Simulation summary

| Compound | System | Method | Remark | Result |
|---|---|---|---|---|
| amorphous In-Ga oxide (In:Ga = 1:2) | O atom (neighbours Ga at 1.84 Å (which has 4 O), Ga at 1.91 Å (4 O), Ga at 1.94 Å (3 O); 2.43 Å from the defect) at an O vacancy (charge 0; the missing O was bonded to 2 In and 1 Ga; nearest metals Ga at 1.4 Å, In at 2.1 Å, In at 2.5 Å, Ga at 2.9 Å and Ga at 3.3 Å), 1 eV broadening, energy scale calibrated to ZnO's measured peak | r²SCAN with half a core hole | such values missed their lab check; a learned potential made the glass | oxygen K-edge photoabsorption onset (defined by σ reaching 0.25 Mb) 532.93 eV; O K-edge XAS centroid (528–548 eV) 539.02 eV; energy of the absorption maximum in the single-peaked O K-edge spectrum 537.3 eV |
| low-density a-InGaZnO₄ model with ρ = 4.75 g·cm⁻³ | O atom (neighbours In at 2.08 Å (which has 4 O), In at 2.09 Å (5 O), In at 2.13 Å (3 O); 2.43 Å from the defect) at an O vacancy (charge 0; the missing O was bonded to 2 In and 1 Ga; nearest metals In at 1.5 Å, Ga at 1.7 Å, Zn at 2.5 Å, In at 2.7 Å and Ga at 3.0 Å), 1 eV smearing, energy calibration from the experimental ZnO peak position | LAK with a full core hole on r²SCAN geometries | such values missed their lab check; a learned potential made the glass; includes a lasting rearrangement of the glass | oxygen K-edge photoabsorption onset (defined by σ reaching 0.25 Mb) 531.31 eV; O K-edge XAS centroid (528–548 eV) 538.08 eV; energy of the 1st of 4 peaks in the oxygen K-edge X-ray absorption spectrum 532.7 eV; O K-edge NEXAFS peak energy (2nd peak out of 4) 537.0 eV; oxygen K-edge NEXAFS peak position (3rd peak out of 4) 538.9 eV; position of the 4th of 4 absorption peaks at the O K edge 545.1 eV |
| amorphous ternary oxide containing gallium and zinc in a mole ratio of 5 to 1 | O atom (neighbours Ga at 1.83 Å (which has 4 O), Ga at 1.84 Å (4 O), Ga at 1.91 Å (4 O)), pristine structure from quench run 5, 1 eV line broadening, absolute energy scale set by the measured peak of ZnO | r²SCAN with half a core hole | such values missed their lab check; a learned potential made the glass | oxygen K-edge photoabsorption onset (defined by σ reaching 0.25 Mb) 533.11 eV; O K-edge XAS centroid (528–548 eV) 539.63 eV; energy of the 1st of 2 peaks in the oxygen K-edge X-ray absorption spectrum 534.3 eV; O K-edge NEXAFS peak energy (2nd peak out of 2) 538.7 eV |
| amorphous indium gallium zinc oxide with an atomic ratio of In:Ga:Zn = 1:4:1 | O atom (neighbours Ga at 1.89 Å (which has 5 O), Ga at 1.94 Å (6 O), In at 2.10 Å (6 O)), pristine structure from quench run 4, 1 eV line broadening, absolute energy scale set by the measured peak of ZnO | r²SCAN with half a core hole | such values missed their lab check; a learned potential made the glass | oxygen K-edge photoabsorption onset (defined by σ reaching 0.25 Mb) 532.16 eV; O K-edge XAS centroid (528–548 eV) 539.15 eV; energy of the 1st of 3 peaks in the oxygen K-edge X-ray absorption spectrum 534.7 eV; O K-edge NEXAFS peak energy (2nd peak out of 3) 539.6 eV; oxygen K-edge NEXAFS peak position (3rd peak out of 3) 541.6 eV |
| amorphous ternary oxide containing gallium and zinc in a mole ratio of 2 to 1 | O atom (neighbours Ga at 1.89 Å (which has 4 O), Ga at 1.91 Å (4 O), Ga at 1.92 Å (4 O), Zn at 2.41 Å (4 O)), pristine structure from quench run 7, 1 eV line broadening, absolute energy scale set by the measured peak of ZnO | r²SCAN with half a core hole | such values missed their lab check; a learned potential made the glass | oxygen K-edge photoabsorption onset (defined by σ reaching 0.25 Mb) 533.54 eV; O K-edge XAS centroid (528–548 eV) 539.06 eV; energy of the 1st of 3 peaks in the oxygen K-edge X-ray absorption spectrum 536.0 eV; O K-edge NEXAFS peak energy (2nd peak out of 3) 538.2 eV; oxygen K-edge NEXAFS peak position (3rd peak out of 3) 540.9 eV |
| amorphous indium gallium zinc oxide with an atomic ratio of In:Ga:Zn = 10:1:1 | O atom (of those within 4 Å) whose 1s level changes most at an O vacancy (charge 0) | LAK with a full core hole on r²SCAN geometries | such values missed their lab check; a learned potential made the glass; some sites may ionize in a larger cell; some sites aren't minima in HSE06; some sites include a lasting rearrangement of the glass | O K-edge XAS onset energy averaged over 26 sites (at a cross section of 0.25 Mb, broadened by 1 eV, aligned to the experimental ZnO peak) 531.24 eV; lowest O K-edge XAS onset energy among 26 sites (at a cross section of 0.25 Mb, broadened by 1 eV, aligned to the experimental ZnO peak) 530.57 eV; upper end of the range of oxygen K-edge onsets across 26 sites (defined at 0.25 Mb, 1 eV spectral broadening, energy axis calibrated with the measured ZnO peak) 532.11 eV; site-to-site variation in the oxygen K-edge onset (1σ, 26 sites) 0.35 eV; mean O K-edge onset energy of the 4 sites coordinated by 2 In and 1 Ga (at a cross section of 0.25 Mb, 1 eV broadening, aligned to the experimental ZnO peak) 531.48 eV; mean O K-edge absorption onset over the 6 sites bonded to 3 In (cross-section threshold 0.25 Mb, 1 eV broadening, calibrated to the measured ZnO peak) 530.95 eV |
| amorphous indium gallium zinc oxide with an atomic ratio of In:Ga:Zn = 3:2:1 | random O atom, defect-free | r²SCAN with half a core hole | such values missed their lab check; a learned potential made the glass | mean O K-edge NEXAFS onset of the 4 sites having 2 In, 1 Ga and 1 Zn as bonded neighbours (threshold of 0.25 Mb, spectra broadened by 1 eV and calibrated to the experimental peak of ZnO) 532.05 eV; mean O K-edge onset energy of the 3 sites coordinated by 2 In and 1 Zn (at a cross section of 0.25 Mb, 1 eV broadening, aligned to the experimental ZnO peak) 531.09 eV; mean O K-edge onset energy of the 7 sites coordinated by 3 In and 1 Ga (at a cross section of 0.25 Mb, 1 eV broadening, aligned to the experimental ZnO peak) 531.81 eV; mean O K-edge onset energy of the 5 sites coordinated by 3 In and 1 Zn (at a cross section of 0.25 Mb, 1 eV broadening, aligned to the experimental ZnO peak) 531.52 eV; mean O K-edge absorption onset over the 5 sites bonded to 4 In (cross-section threshold 0.25 Mb, 1 eV broadening, calibrated to the measured ZnO peak) 531.50 eV; mean O K-edge onset energy of the 3 sites coordinated by 1 In and 2 Ga (at a cross section of 0.25 Mb, 1 eV broadening, aligned to the experimental ZnO peak) 531.94 eV |
| amorphous Ga-Zn oxide (Ga:Zn = 1:2) | O atom (neighbours Ga at 1.87 Å (which has 4 O), Zn at 1.94 Å (4 O), Zn at 2.02 Å (4 O), Zn at 2.06 Å (4 O)), defect-free, quenched sample 6, 1 eV broadening, energy scale calibrated to ZnO's measured peak | LAK with a full core hole on r²SCAN geometries | such values missed their lab check; a learned potential made the glass | oxygen K-edge photoabsorption onset (defined by σ reaching 0.25 Mb) 532.76 eV; O K-edge XAS centroid (528–548 eV) 538.54 eV; energy of the 1st of 2 peaks in the oxygen K-edge X-ray absorption spectrum 535.0 eV; O K-edge NEXAFS peak energy (2nd peak out of 2) 538.0 eV |
| amorphous ternary oxide containing indium and gallium in a mole ratio of 1 to 5 | O atom (of those within 4 Å) whose 1s level changes most at an O vacancy (charge +2) | LAK with a full core hole on r²SCAN geometries | such values missed their lab check; a learned potential made the glass; some sites aren't minima in HSE06; most sites include a lasting rearrangement of the glass | O K-edge XAS onset energy averaged over 38 sites (at a cross section of 0.25 Mb, broadened by 1 eV, aligned to the experimental ZnO peak) 532.34 eV; lowest O K-edge XAS onset energy among 38 sites (at a cross section of 0.25 Mb, broadened by 1 eV, aligned to the experimental ZnO peak) 529.85 eV; upper end of the range of oxygen K-edge onsets across 38 sites (defined at 0.25 Mb, 1 eV spectral broadening, energy axis calibrated with the measured ZnO peak) 533.38 eV; site-to-site variation in the oxygen K-edge onset (1σ, 38 sites) 0.63 eV; mean O K-edge absorption onset over the 4 sites bonded to 2 Ga (cross-section threshold 0.25 Mb, 1 eV broadening, calibrated to the measured ZnO peak) 531.55 eV; mean O K-edge absorption onset over the 20 sites bonded to 3 Ga (cross-section threshold 0.25 Mb, 1 eV broadening, calibrated to the measured ZnO peak) 532.64 eV |
| amorphous ternary oxide containing indium and zinc in a mole ratio of 1 to 5 | O atom (neighbours Zn at 1.97 Å (which has 4 O), Zn at 2.01 Å (5 O), Zn at 2.01 Å (4 O), In at 2.21 Å (5 O)), pristine structure from quench run 4, 1 eV line broadening, absolute energy scale set by the measured peak of ZnO | LAK with a full core hole on r²SCAN geometries | such values missed their lab check; a learned potential made the glass | oxygen K-edge photoabsorption onset (defined by σ reaching 0.25 Mb) 531.63 eV; O K-edge XAS centroid (528–548 eV) 538.56 eV; energy of the 1st of 4 peaks in the oxygen K-edge X-ray absorption spectrum 533.0 eV; O K-edge NEXAFS peak energy (2nd peak out of 4) 535.2 eV; oxygen K-edge NEXAFS peak position (3rd peak out of 4) 538.4 eV; position of the 4th of 4 absorption peaks at the O K edge 542.4 eV |
| amorphous ternary oxide containing gallium and zinc in a mole ratio of 1 to 1 | O atom (neighbours Ga at 1.84 Å (which has 4 O), Ga at 1.89 Å (4 O), Zn at 2.03 Å (4 O)), pristine structure from quench run 8, 1 eV line broadening, absolute energy scale set by the measured peak of ZnO | r²SCAN with half a core hole | such values missed their lab check; a learned potential made the glass | oxygen K-edge photoabsorption onset (defined by σ reaching 0.25 Mb) 532.65 eV; O K-edge XAS centroid (528–548 eV) 538.97 eV; energy of the 1st of 3 peaks in the oxygen K-edge X-ray absorption spectrum 534.9 eV; O K-edge NEXAFS peak energy (2nd peak out of 3) 538.2 eV; oxygen K-edge NEXAFS peak position (3rd peak out of 3) 542.0 eV |
| amorphous In-Ga-Zn oxide (In:Ga:Zn = 2:1:1) | O atom (neighbours Ga at 1.89 Å (which has 4 O), In at 2.09 Å (5 O), In at 2.11 Å (5 O)), defect-free, quenched sample 6, 1 eV broadening, energy scale calibrated to ZnO's measured peak | r²SCAN with half a core hole | such values missed their lab check; a learned potential made the glass | oxygen K-edge photoabsorption onset (defined by σ reaching 0.25 Mb) 531.72 eV; O K-edge XAS centroid (528–548 eV) 538.78 eV; energy of the 1st of 2 peaks in the oxygen K-edge X-ray absorption spectrum 532.9 eV; O K-edge NEXAFS peak energy (2nd peak out of 2) 538.7 eV |
| amorphous ternary oxide containing indium and zinc in a mole ratio of 1 to 3 | mean spectrum of 8 random O atoms, pristine structure from quench run 7, 1 eV line broadening, absolute energy scale set by the measured peak of ZnO | r²SCAN with a full core hole | such values missed their lab check; a learned potential made the glass | oxygen K-edge photoabsorption onset (defined by σ reaching 0.25 Mb) 531.82 eV; O K-edge XAS centroid (528–548 eV) 538.50 eV; energy of the absorption maximum in the single-peaked O K-edge spectrum 534.6 eV |
| amorphous ternary oxide containing indium and zinc in a mole ratio of 2 to 1 | O atom (neighbours Zn at 1.94 Å (which has 4 O), In at 2.15 Å (6 O), In at 2.19 Å (6 O), In at 2.42 Å (6 O)), pristine structure from quench run 1, 1 eV line broadening, absolute energy scale set by the measured peak of ZnO | r²SCAN with half a core hole | such values missed their lab check; a learned potential made the glass | oxygen K-edge photoabsorption onset (defined by σ reaching 0.25 Mb) 531.59 eV; O K-edge XAS centroid (528–548 eV) 538.12 eV; energy of the 1st of 3 peaks in the oxygen K-edge X-ray absorption spectrum 533.4 eV; O K-edge NEXAFS peak energy (2nd peak out of 3) 537.1 eV; oxygen K-edge NEXAFS peak position (3rd peak out of 3) 546.0 eV |
| amorphous In-Ga-Zn oxide (In:Ga:Zn = 1:3:6) | O atom (of a hydroxyl; neighbours Zn at 1.98 Å (which has 4 O), Zn at 2.05 Å (4 O), Zn at 2.08 Å (4 O); H at 0.997 Å; 1.0 Å from the defect) at interstitial H (charge +1; as a hydroxyl; nearest metals Zn at 2.4 Å, Zn at 2.4 Å, Zn at 2.5 Å, Ga at 2.6 Å and Zn at 2.6 Å), 1 eV broadening, energy scale calibrated to ZnO's measured peak | LAK with a full core hole on r²SCAN geometries | such values missed their lab check; a learned potential made the glass | oxygen K-edge photoabsorption onset (defined by σ reaching 0.25 Mb) 533.88 eV; O K-edge XAS centroid (528–548 eV) 539.83 eV; energy of the 1st of 3 peaks in the oxygen K-edge X-ray absorption spectrum 536.0 eV; O K-edge NEXAFS peak energy (2nd peak out of 3) 538.8 eV; oxygen K-edge NEXAFS peak position (3rd peak out of 3) 546.9 eV |
| amorphous In-Ga-Zn oxide (In:Ga:Zn = 3:1:1) | O atom (neighbours Ga at 1.89 Å (which has 4 O), In at 2.17 Å (6 O), In at 2.20 Å (6 O), In at 2.29 Å (5 O)), defect-free, quenched sample 6, 1 eV broadening, energy scale calibrated to ZnO's measured peak | r²SCAN with a full core hole | such values missed their lab check; a learned potential made the glass | oxygen K-edge photoabsorption onset (defined by σ reaching 0.25 Mb) 531.81 eV; O K-edge XAS centroid (528–548 eV) 538.69 eV; energy of the 1st of 3 peaks in the oxygen K-edge X-ray absorption spectrum 533.6 eV; O K-edge NEXAFS peak energy (2nd peak out of 3) 538.1 eV; oxygen K-edge NEXAFS peak position (3rd peak out of 3) 544.3 eV |